## a-SiO2 (4.1 OH/nm²), band of the Si-O stretch of OH bonded to Si (mixed with the motion of the slab's own bonds; Si-O stretch of O bonded to Mo and Si; the higher in wavenumber of 2 such; 4 modes per cell) at the reacting site after the step O-H* + O-MoOCl3* → (O)2MoOCl2* + HCl (earlier: MoOCl4 binds at O-H and loses Cl as HCl), cell area 1.5 nm²
rev-vdW-DF2 results
remark: one small patch, and a learned potential made the glass; the product may have lower forms
average length of the stretching bonds: 1.624 Å

## Sb atom inserted into amorphous W64B20N16, seeded in the largest open-volume sites and relaxed, site-averaged
DFT (r2SCAN) results
remark: a learned potential made the glass
QTAIM charge of Sb at the equilibrium position: -0.07 e
volume enclosed by the zero-flux surfaces around Sb at its equilibrium site: 19.3 Å³
local magnetic moment of Sb in the relaxed position: 0 μ_B
distance from Sb to its nearest neighbor at rest: 2.59 Å

## monoclinic (P21/c) Hf0.5Zr0.5O2 with Ga on 3.12% of the cation sites and P on 3.12% of the cation sites, stress-free, one quasi-random Hf15Zr15GaPO64 cell
DFT (r2SCAN) results
remark: not checked against measurements
average high-frequency dielectric constant ε_∞: 4.61

## a bilayer of MoSSe (Se-Mo-S from the bottom) on MoSSe (S-Mo-Se from the bottom) sliding from AbA BcB to AbA CaC stacking, at +4% biaxial strain, sites lettered from the bottom, anions in capitals
DFT (LDA) results
remark: not checked against measurements; the LDA lacks long-range dispersion
interlayer binding energy: 13.34 meV/Å²

## CC(O)CHC(O)O on Pt(111)
optB88-vdW//rev-vdW-DF2 results
remark: the same calculation in rev-vdW-DF2 missed its lab check
E_form (ref. CH4(g), H2O(g), H2(g)): 6.88 eV

## amorphous Ga-Zn oxide (Ga:Zn = 1:1), O atom (bonded to 2 Ga and 1 Zn at 1.80 to 2.05 Å), defect-free, quenched sample 6
HSE06 on r2SCAN geometries results
remark: such values missed their lab check; a learned potential made the glass
C_Q(¹⁷O): 5.13 MHz

## bilayer of MoSiGeN4 (N-Si-N-Mo-N-Ge-N from the bottom) in AbBcBbA BaAcAaB stacking, sites labeled bottom to top, uppercase for anions and lowercase for cations
HSE06 on r2SCAN+rVV10 geometries results
remark: not checked against measurements
zone-center VBM energy with the top-side vacuum level set to zero: -6.177 eV
proportion of the valence-band-edge state localised in layer 1 from the bottom: 1 %
proportion of the valence-band-edge state localised in layer 2 from the bottom: 99 %
E_CBM at K w.r.t. the vacuum above the top surface: -4.898 eV
CBM weight on layer 1 from the bottom: 100 %
CBM weight on layer 2 from the bottom: 0.00 %

## AlRh (space group Pm-3m, #221), cadmium diffusing by the vacancy mechanism, on the Rh sublattice, in a pair with one Rh vacancy
PBEsol on r2SCAN geometries results
remark: not checked against measurements; may not be converged with the cell's size
impurity–vacancy binding energy (positive if attractive): 0.23 eV

## reaction Al(Me-amd)I2* → Al(Me-amd)I* + I* on Al-terminated NiAl(100), Me-amd: N,N'-dimethylacetamidinate
rev-vdW-DF2 results
remark: this method missed its lab check; a bond is so stretched that an adsorbate may be little more than its pieces; close to its periodic image, so may depend on the cell's size; no saddle was found on the path
barrier along the proposed path, relative to the adsorbed reactant: 0.19 eV

## ZrHfO4 (space group Pc, #7), V_Zr-W_Hf, polar orthorhombic phase, Hf and Zr in alternate (001) planes, charge -3, spin 1/2, about C1 symmetry, nucleus: Zr with 7 O at 2.04 to 2.25 Å, 3.47 Å from the atom with the most spin
hybrid DFT (HSE06) results
remark: hardly checked against measurements for such a metal; the isotropic part is numerically unsure by about 3 MHz; the isotropic part lacks core polarization
A(⁹¹Zr) principal value (smallest in magnitude): -11.8 MHz
intermediate-magnitude principal value of the ⁹¹Zr hyperfine tensor: -12.7 MHz
zirconium-91 principal hyperfine coupling (largest in magnitude): -14.3 MHz

## aqueous conversion of [Ti(C2O4)2(H2O)3] (pentagonal bipyramidal, singlet, ligand bound by 4 carboxyl O) to [TiO(C2HO4)2(H2O)2] (pentagonal bipyramidal, singlet, ligand bound by 4 carboxyl O, protonated at carboxyl O ×2), balanced by liquid water; ligand, in any protonation state: oxalate
r2SCAN-D4/SMD//B3LYP-D4 with no outer waters results
remark: not checked against measurements
standard Gibbs free energy change at 25 °C: 23.0 kJ mol⁻¹

## single Ir_Al defect 4.0 Å beneath the Al-terminated Al3Ti(110) surface, optimized geometry has Ir off its nominal site
rev-vdW-DF2 results
Ir height above the topmost atoms of the clean surface: -3.91 Å
Ir displacement from the ideal lattice site: 0.88 Å
distance from the iridium atom to its nearest aluminum neighbor: 2.47 Å
distance from the iridium atom to its nearest titanium neighbor: 2.69 Å
Ir Bader charge: -3.35 e
max. host atom displacement: 0.23 Å

## aluminum-doped Hf0.5Zr0.5O2 in the polar Pca2_1 phase, Al on 6.25% of cation sites with compensating V_O on 1.56% of O sites, lattice-matched to the polar phase's (001) plane under +1% biaxial strain, own minimum-energy orientation, cation disorder from a single Hf15Zr15Al2O63 SQS
HSE06 on r2SCAN+rVV10 geometries results
remark: not checked against measurements
energy difference from the polar Pca2_1 film, E − E_film(Pca2_1): -4.1 meV per formula unit

## Pd(111) (clean surface), surface Pd atom (bonded to 9 Pd, and to Cl of the adsorbate; level with the adsorbate-free surface's top heavy atom; one of 2 alike) beside intact adsorbed MoO2Cl2, surface concentration Γ = 0.95 nm⁻²
RPBE ΔSCF on r2SCAN+rVV10 geometries results
remark: its lab check passed, but had no case like this; at best metastable, as a reacted form is lower
Pd 3d5/2 core-level binding energy relative to E_F (calibrated against one experimental peak): 335.17 eV
ΔE_B(Pd 3d5/2) relative to the substrate line: 0.08 eV

## parallel bilayer of boron phosphide sliding from Ab Bc to Ab Ca stacking, sites labeled bottom to top, uppercase for anions and lowercase for cations
DFT (LDA) results
remark: the same calculation in r2SCAN+rVV10 missed its lab check
width of a shear domain wall in the Frenkel–Kontorova model: 4.49 nm

## indium zinc oxide (amorphous, 1 In per 3 Zn), In atom (neighbours O at 2.07, 2.12 and 2.17 Å; H at 1.73 Å; nearest metal Zn at 3.23 Å; 1.73 Å from the defect) at an O vacancy holding one H (charge -1; as H on metal; the missing O was bonded to 3 In and 1 Zn; nearest metals Zn at 1.8 Å, In at 1.9 Å, Zn at 2.0 Å, In at 2.8 Å and In at 3.7 Å)
HSE06 ΔSCF on r2SCAN geometries results
remark: not checked against measurements; a learned potential made the glass; it may ionize in a larger cell; metals trap two of the electrons, and in HSE06 such forms are almost never as stable as charge +1; includes a lasting rearrangement of the glass; without the cell's charged background, about 0.2 eV higher per unit of positive charge
In 3d chemical shift in binding energy, referenced to the average of all In sites in the defect-free film: -0.43 eV

## indium gallium oxide (amorphous, 2 In per 1 Ga), O atom (bonded to 1 In and 2 Ga; 2.96 Å from the defect) at an O vacancy (charge 0; the missing O was bonded to 1 In and 2 Ga; nearest metals Ga at 1.7 Å, Ga at 2.0 Å, In at 2.4 Å, In at 2.9 Å and Ga at 3.7 Å)
DFT (r2SCAN) results
remark: such values missed their lab check; a learned potential made the glass; it may ionize in a larger cell
C_Q(¹⁷O): 5.62 MHz
electric-field-gradient (EFG) asymmetry η: 0.13

## indium-doped ZrO2 in the polar Pca2_1 phase, In on 6.25% of cation sites with compensating V_O on 1.56% of O sites, (001)-oriented film at +2% epitaxial strain, biaxial, one Zr30In2O63 special quasirandom structure, uniform switching through the Pbcm phase, oxygen ions passing through the cation planes
DFT (PBEsol) results
remark: not checked against measurements
ferroelectric switching barrier: 152.3 meV per formula unit
energy of the switched state referenced to the as-built state, dopants staying on the same sites: 11.4 meV per formula unit
c-axis spontaneous polarization, half the polarization change on switching: 69.4 μC/cm2

## otherwise H-covered diamond(110) surface, reaction CH3* → CH2* + H* (decomposition of an adsorbed fragment; the group's H moves to a surface C atom that is bonded to its site) at two bonded surface atoms (C-CH3 and bare C), 1.07 nm² supercell
r2SCAN+rVV10 results
remark: its k-points omit Γ, so the gap may be too wide
slab HOMO energy vs. vacuum before reaction: -3.55 eV
position of the initial slab's lowest empty electronic state relative to E_vac: -1.21 eV

## adsorbed Ta(CH3O)(NH2) on ε-TaN(10-11) (N termination)
rev-vdW-DF2 results
d_Ta–N of the adsorbed species: 2.16 Å
maximum N-H bond length within the adsorbate: 1.03 Å

## amorphous In-Ga-Zn oxide (In:Ga:Zn = 5:1:6), Zn atom (neighbours O at 1.86, 1.92, 1.98 and 2.29 Å; nearest metal Zn at 2.70 Å; 2.68 Å from the defect) at an O vacancy (charge +2; the missing O was bonded to 1 In and 2 Zn; nearest metals In at 2.2 Å, Zn at 2.7 Å, Zn at 2.8 Å, Zn at 2.8 Å and Zn at 3.0 Å)
DFT (r2SCAN) results
remark: such values missed their lab check; a learned potential made the glass; includes a lasting rearrangement of the glass; the sign means little, as η is near 1
⁶⁷Zn quadrupolar coupling constant C_Q: 35.3 MHz
electric-field-gradient (EFG) asymmetry η: 0.86

## amorphous In-Ga-Zn-O (In:Ga:Zn = 2:1:1), O atom (neighbours Zn at 1.99 Å (which has 4 O), Zn at 2.02 Å (5 O), Zn at 2.06 Å (4 O), In at 2.22 Å (6 O)), quenched structure 6, no defects, broadening of 1 eV, energy axis shifted so the ZnO peak matches experiment
r2SCAN with half a core hole results
remark: such values missed their lab check; a learned potential made the glass
rising-edge energy at 0.25 Mb in the O K-edge absorption spectrum: 532.03 eV
intensity-weighted mean energy of the O K-edge absorption (528–548 eV): 538.61 eV
O K-edge XAS peak position (1st of 3 peaks): 534.6 eV
O K-edge XAS peak position (peak 2 of 3): 537.4 eV
energy of the 3rd of 3 absorption maxima at the oxygen K edge: 542.9 eV

## OH-terminated amorphous HfO2 (6.7 OH nm⁻²), N atom (bonded to 2 C and Mo; one of 2 alike) of intact adsorbed Mo(NMe2)4, surface concentration Γ = 0.84 nm⁻²
PBEsol ΔSCF on r2SCAN+rVV10 geometries results
remark: not checked against measurements; one small patch, and a learned potential made the glass; a lower magnetic state wasn't used; at best metastable, as a reacted form is lower
N 1s core-level BE shift referenced to N bonded to 2 C and Mo in the isolated Mo(NMe2)4 precursor: -0.55 eV

## interstitial F at the NiAl(110)/bilayer graphene coincidence interface, preferred site, 1 solute/1.04 nm², 9:20 surface cells, twisted by 30°, graphene strained by 0.8% and -1.2% in plane
r2SCAN+rVV10 results
remark: an idealized interface, with no sites tried inside the graphene
d_min(F-Al) at the F solute: 1.90 Å
d_min(F-Ni) at the F solute: 2.37 Å
net Bader charge of the F solute: -0.97 e
atomic volume of the F solute (Voronoi): 14.4 Å³

## CH3CH(CH3)OH* → CH3CH(CH3)O* + H* on Rh(111) at a MeCp precoverage of 1.9 nm⁻², surface cell area 1.57 nm²
RPBE//rev-vdW-DF2 results
remark: any barrier to entering the layer is left out
transition-state energy referenced to the vapour-phase reactant: 1.08 eV

## gallium zinc oxide (amorphous, 5 Ga per 1 Zn), O atom (bonded to 3 Ga; 3.34 Å from the defect) at an O vacancy holding one H (charge +1; as H on metal; the missing O was bonded to 2 Ga and 1 Zn; nearest metals Ga at 1.6 Å, Zn at 2.3 Å, Ga at 2.8 Å, Ga at 2.8 Å and Ga at 3.2 Å)
HSE06 on r2SCAN geometries results
remark: such values missed their lab check; a learned potential made the glass
C_Q(¹⁷O): 5.59 MHz

## β-Si3N4(0001) (NH2: 6.0 nm⁻², NH: 6.0 nm⁻²), band of the symmetric N-H stretch of NH2 bonded to Si (one mode per cell) at the reacting site after the step N-HfCl(NH2)2* + NH3 → N-Hf(NH2)3* + HCl (earlier: HfCl4 binds at N-H and loses Cl as HCl, then NH3 replaces the grafted group's Cl with NH2, releasing HCl (twice)), cell area 1.5 nm²
r2SCAN+rVV10 results
remark: not checked against measurements; the product may have lower forms
integrated IR absorption intensity per cell, polarised along the surface normal: 3.2 km/mol

## 4H-SiC (space group P63mc), F on C's site next to Sc on Si's site, 4H polytype, charge +1, spin 1/2, on the hexagonal site of C and the quasi-cubic site of Si, about Cs symmetry, nucleus: C with 4 Si at 1.87 to 1.89 Å, 4.57 Å from the atom with the most spin
r2SCAN on HSE06 geometries results
remark: in a test radical the isotropic part was over 25% off the all-electron value
isotropic ¹³C hyperfine coupling constant: 16.2 MHz
¹³C anisotropic hyperfine parameter b (A∥ = a + 2b): 1.96 MHz

## clean (-111) face of ZrO2 in the monoclinic phase, Ga atom (bonded to 3 C, and to O of the surface) of intact adsorbed GaEt3, surface concentration Γ = 0.75 nm⁻²
HSE06 ΔSCF on r2SCAN+rVV10 geometries results
remark: not checked against measurements
core-electron binding-energy shift, Ga 2p3/2, relative to Ga bonded to 3 C in GaEt3 gas: -1.86 eV

## amorphous In-Ga-Zn-O (In:Ga:Zn = 2:1:2), O atom (of those within 4 Å) whose 1s level changes most at interstitial H (charge -1)
r2SCAN ΔSCF results
remark: not checked against measurements; a learned potential made the glass; without the cell's charged background, about 0.2 eV higher per unit of positive charge; some sites aren't minima in HSE06; some sites include a lasting rearrangement of the glass; most sites probably have a lower form
ΔE_B(O 1s) relative to the O average in the defect-free film (mean of 28 sites): -0.40 eV
O 1s core-level binding energy shift relative to the O average in the defect-free film (minimum over 28 sites): -0.84 eV
O 1s core-level binding energy shift relative to the O average in the defect-free film (maximum over 28 sites): 0.86 eV
relative O 1s binding energy (O mean in the defect-free film set to zero), mean across the 3 sites with 2 In + 2 Zn coordination: -0.42 eV
site-averaged O 1s CLS in 3-fold indium coordination (4 sites, site BE minus mean O BE in the defect-free film): -0.70 eV
avg. ΔBE(O 1s) (5 sites bonded to 1 In + 1 Ga + 1 Zn, vs. mean O BE of the defect-free film): -0.76 eV

## Rh atom inserted into amorphous MgSiO3, charge state q = -1, electron chemical potential at midgap, average over the cells' most stable sites
PBEsol on r2SCAN geometries results
remark: not checked against measurements; a learned potential made the glass
insertion energy relative to bulk Rh: 3.87 eV
solution energy (atomic Rh reference): -2.80 eV

## TiSi2 (space group Cmcm, #63), B_i, energetically preferred site, B with 3 Si and 2 Ti neighbors, B2H6 as the B source, H2 released
PBEsol on rescaled r2SCAN geometries results
remark: not checked against measurements
solution energy E_sol excluding zero-point energy: 2.35 eV
dissolution energy with r2SCAN zero-point correction: 2.05 eV